Computed values

Compound	Space group	System	Functional	Remark	Result
metathesis reaction Ti(CH₃)Cl₃ + AlH₃ → TiH(CH₃)Cl₂ + AlH₂Cl in the gas phase	-	-	collision-limit rate theory on ωB97M-V//ωB97X-D3(BJ)	not checked against measurements; no saddle was found, and the real rate may be far lower	log10 of an upper limit on the rate constant (cm³ molecule⁻¹ s⁻¹) at 100 °C in the high-pressure limit -10.6; log10 of an upper limit on the rate constant (cm³ molecule⁻¹ s⁻¹) at 200 °C in the high-pressure limit -10.1; log10 of an upper limit on the rate constant (cm³ molecule⁻¹ s⁻¹) at 300 °C in the high-pressure limit -9.7; log10 of an upper limit on the rate constant (cm³ molecule⁻¹ s⁻¹) at 400 °C in the high-pressure limit -9.5
boron carbide (B₄C)	#8	P_C, lattice site of multiplicity 2 and Wyckoff letter a, bonded to 6 B, bond lengths averaging 1.74 Å	DD-RSH-CAM	this method missed its lab check	maximum stable charge state 1 e
gas-phase dissociative electron attachment e⁻ + YH(vinyl)2 → Y(vinyl)2⁻ + H	-	-	B2GP-PLYP-D3(BJ)//ωB97X-D3(BJ)	not checked against measurements	thermochemical threshold at 0 K 2.32 eV
an isolated pair of neutral Mg and K atoms	-	lowest electronic state found, head-on collision, by centre-of-mass energy	scalar-relativistic MP2	not checked against measurements	r_min at 1000 eV 0.4149 Å; r_min at 3000 eV 0.2513 Å
Si_Al–C_N pair at the 180° (112̄0) domain wall in wurtzite AlN	-	armchair IDB, pair at (0.333, 0.667, 0) and (-0.333, 0.333, 0) of nonpolar parent cell, total charge 0, DW area 107 Å²/pair, moving DW kept flat	PBEsol on r²SCAN+rVV10 geometries	not checked against measurements	overall DW propagation barrier across the defect site (easier direction) 2.249 eV; overall barrier to wall passage through the defect, higher-barrier direction 2.283 eV; DW migration barrier, defect-free, same wall area 1.873 eV
gaseous W(PF3)	-	name: (trifluorophosphine)tungsten	r²SCAN-D4//ωB97X-D3(BJ)	a ground state's spin is unsure	relative electronic energy of the septet state (quintet = 0) 0.05 eV
amorphous In-Ga-Zn-O (In:Ga:Zn = 2:2:1)	-	O atom (bonded to 2 In and 2 Ga; 3.56 Å from the defect) at interstitial H (charge +1; as a hydroxyl; nearest metals Ga at 2.4 Å, Zn at 2.5 Å, Ga at 2.5 Å, Ga at 2.8 Å and In at 2.9 Å)	r²SCAN	such values missed their lab check; a learned potential made the glass; includes a lasting rearrangement of the glass	nuclear quadrupole coupling constant C_Q of ¹⁷O -2.10 MHz; η (EFG) 0.25
monoclinic zirconium dioxide	#14	Te_O, O sublattice position coordinated by 3 Zr atoms, mean separation 2.09 Å, total spin magnetization 0 μB (charge state 0), 1 μB (charge state -1)	r²SCAN	this method missed its lab check	(0/-) level relative to the valence band maximum 4.08 eV; (0/-) level's depth below the conduction band minimum 0.07 eV
anatase TiO2 with 6 Ge for Ti in 8 formula units	-	one quasi-random cell, stress-free, space group C2/m	HSE06 on r²SCAN+rVV10 geometries	not checked against measurements	calculated bandgap energy 4.6 eV
bare Ge(100), with buckled dimers (p(2×2))	-	As atom (in AsH2; bonded to 2 H, and to Ge of the surface) of reacted AsH3 (split into AsH2 (on Ge) and H (on Ge)), coverage 0.78 per nm²	r²SCAN+rVV10	other products may be lower	r(As-H) 1.52 Å; As–Ge bond length to the surface 2.46 Å; height relative to the topmost heavy atom of the surface before adsorption 1.8 Å
gaseous Hguan	-	name: N,N'-diisopropyl-N'',N''-dimethylguanidine	binary-encounter-Bethe (BEB) theory on Hartree-Fock orbitals with an ωB97M-V threshold	not checked against measurements	electron energy at the ionization cross section maximum 78 eV
gaseous NiMe2	-	name: dimethylnickel	ωB97M-V//ωB97X-D3(BJ)	not checked against measurements	anion vertical detachment energy 1.69 eV
amorphous In-Ga-Zn oxide (In:Ga:Zn = 1:1:2)	-	Zn atom (bonded to 4 O at 1.87 to 2.15 Å), defect-free, quenched sample 2	LAK on r²SCAN geometries	such values missed their lab check; a learned potential made the glass	⁶⁷Zn quadrupole coupling C_Q (eQV_zz/h) -29.4 MHz
tellurium-I	-	N_Te, each chemical potential set to the energy per atom of the pure element	r²SCAN+rVV10 with HSE06 band edges	an unsure finite-size correction; not checked against measurements	midgap formation energy 2.75 eV; equilibrium charge state for a mid-gap Fermi level -1 e
LaPdO3	Pnma	r2SCAN structure, axes c < a < b	HSE06	-	ballistic-limit conductance per cross-sectional area, current crossing the (111) plane 0.398 ×10¹⁵ S/m²
transition state of the gas-phase protolysis CoCp(CO)2 + CH3OH → Co(CH3O)(CO)2 + CpH	-	triplet PES	ωB97X-D3(BJ)	-	r_H–C (forming bond) 1.22 Å; Mayer bond order between the bond-forming H and C atoms 0.67
gas-phase reaction SeH(OSiMe3) → Se + SiMe3(OH)	-	-	transition-state theory on PBE0-D3(BJ)	not checked against measurements; the products need a change of spin	log10 k∞ (s⁻¹) at 200 °C -5.7; log10 k∞ (s⁻¹) at 300 °C -2.4; log10 k∞ (s⁻¹) at 400 °C -0.1
amorphous Ga-Zn mixed oxide with a molar Ga-to-Zn ratio of 2:1	-	Ga atom (bonded to 4 O at 1.80 to 1.91 Å), pristine, quenched model 2	r²SCAN with semicore states	such values missed their lab check; a learned potential made the glass	⁷¹Ga C_Q -16.7 MHz
MFM capacitor at V = 0 (film: Pca21 Hf₀.₅Zr₀.₅O₂ (001), both electrodes: Mo (110))	-	8-cation-layer monodomain film, cation-ordered, sharp interfaces, bcc Mo electrodes strained to the film lattice, 1/2 excess H per terminal cation at the top interface, P referenced to cubic fluorite and directed away from the top electrode	LDA on r²SCAN+rVV10 geometries	not checked against measurements	electric field across the film thickness (negative when opposing the polarisation) -0.9 MV/cm
Cu ad-cluster of 6 atoms on Rh(111)	-	energetically preferred 3D or upright adsorption geometry	PBEsol	-	smallest Cu-Cu separation within the cluster 2.32 Å; closest contact with a surface Rh atom 2.48 Å; Q_Bader of the cluster 0.52 e; net Hirshfeld spin moment of the cluster 0.0 μB; cluster–support adhesion energy, E_adh (gas-phase cluster fixed in the adsorbed geometry as reference, positive for binding) 10.38 eV
5-atom Cu cluster on α-cristobalite SiO₂(101) at 4.9 Cl nm⁻²	-	energetically preferred 3D or upright adsorption geometry	r²SCAN+rVV10	-	smallest Cu-Cu separation within the cluster 2.28 Å; closest contact with a surface Cl atom 2.26 Å; Q_Bader of the cluster 0.02 e; net Hirshfeld spin moment of the cluster 0.8 μB; cluster–support adhesion energy, E_adh (gas-phase cluster fixed in the adsorbed geometry as reference, positive for binding) 1.54 eV
gas-phase dissociative electron attachment e⁻ + GeCl3(dmae) → GeCl2(dmae) + Cl⁻	-	dmae: 2-dimethylaminoethoxo	B2GP-PLYP-D3(BJ)//ωB97X-D3(BJ)	not checked against measurements	thermochemical threshold at 0 K 0.05 eV
α-aluminum oxide	#167	Si_Al–C_O pair, charge -1, atom: Al with 1 C at 1.86 Å and 5 O at 1.89 to 2.06 Å, 1.9 Å from the defect	PBEsol ΔSCF on r²SCAN geometries	such values missed their lab check, which had only other elements	ΔEB(Al 2p) relative to the perfect crystal -1.66 eV
reaction Sc(MeCp)3* → Sc(MeCp)2* + (MeCp)* on Al/Sc-terminated Al3Sc(111)	-	-	optB88-vdW//rev-vdW-DF2	this method puts whole depositions too far uphill	ΔEr (each adsorbed species calculated separately) -0.67 eV
magnesia (MgO)	#225	Na_Mg–F_O pair, global-minimum configuration found for each charge state	r²SCAN	not checked against measurements	relaxation volume in charge state 0 5.4 Å^3; lower bound over defect orientations of the formation energy change per unit tensile biaxial strain in the (001) plane, defect charge 0 -103 meV/%; maximum dE_f/dε over defect orientations for biaxial tensile strain in the (001) plane, charge state 0 -65 meV/%; dE_f/dε for uniaxial stress ∥ [110] (ε > 0 in tension, q = 0, min. over orientations) -49 meV/%; rate of change of the formation energy with uniaxial-stress tensile strain along [110], q = 0, highest value over orientations -31 meV/%
gaseous Mo(OMe)4	-	name: tetramethoxomolybdenum	ωB97X-D3(BJ)	a ground state's spin is unsure	Mo(center)–O(ligand) distance 1.860 Å; minimum bond angle θ(O–Mo–O) 95 degrees; largest ∠O–Mo–O 142 degrees
H_S in free-standing monolayer 1T-HfS₂	-	-	HSE06	a carrier spreads over the cell; such sites, shapes and spins missed their lab check	net spin magnetic moment (q = 0) 1 μB; nearest-neighbor H–Hf distance in charge state 0 2.27 Å; net Bader charge of H in the 0 charge state -0.66 e
the gas-phase reaction Hf(NH2)2(NMe2)2 → Hf(NH2)(NMe2)2 + NH2	-	-	ωB97M(2)//PBE0-D3(BJ)	not checked against measurements	BDE at 298 K 444.5 kJ/mol
amorphous In-Ga mixed oxide with a molar In-to-Ga ratio of 1:5	-	O atom (bonded to 3 Ga; 3.05 Å from the defect) (the lower in coupling of 2 such) at an O vacancy (charge 0; the missing O was bonded to 3 Ga; nearest metals Ga at 1.5 Å, Ga at 1.6 Å, Ga at 2.3 Å, In at 3.1 Å and Ga at 3.4 Å)	LAK on r²SCAN geometries	such values missed their lab check; a learned potential made the glass	nuclear quadrupole coupling constant C_Q of ¹⁷O 4.67 MHz
gaseous PbI3	-	name: lead triiodide	ωB97X-D3(BJ)	-	harmonic vibrational wavenumber (mode 1 of 6, in increasing order) 40 cm^-1; harmonic vibrational wavenumber (mode 2 of 6, in increasing order) 41 cm^-1; harmonic vibrational wavenumber (mode 3 of 6, in increasing order) 51 cm^-1; harmonic vibrational wavenumber (mode 4 of 6, in increasing order) 161 cm^-1; harmonic vibrational wavenumber (mode 5 of 6, in increasing order) 189 cm^-1; harmonic vibrational wavenumber (mode 6 of 6, in increasing order) 190 cm^-1
gas-phase reaction Ru(EtCp)2 → Ru(EtCp) + EtCp	-	-	a collision-limit estimate on CCSD(T)//PBE0-D3(BJ) with Lindemann falloff	not checked against measurements	log₁₀ kub (s⁻¹), upper bound at T = 300 °C and p(N₂) = 100 Pa -33.5
the gas-phase dissociative ionization e⁻ + Ru(O2CH)2 → Ru(O2CH)⁺ + O2CH + 2 e⁻	-	-	CCSD(T)//ωB97X-D3(BJ)	not checked against measurements	thermochemical threshold at 0 K 12.51 eV